First-principles data

* pristine tungsten (100) surface, one impact of a neutral 15 eV He atom, incident along the normal, on a line that passes 1.08 Å from W at the top and 1.44 Å from W 1.5 Å below the top, slab at 0 K, depths below the host's highest atom, negative above it: r²SCAN molecular dynamics (remark: one trajectory, not a mean) slab KE at t = 0.5 fs 0.00 eV, slab KE at t = 2.9 fs 0.00 eV, slab KE at t = 5.3 fs 0.00 eV, slab KE at t = 7.8 fs 0.00 eV, slab KE at t = 10.5 fs 0.02 eV, slab KE at t = 13.6 fs 0.18 eV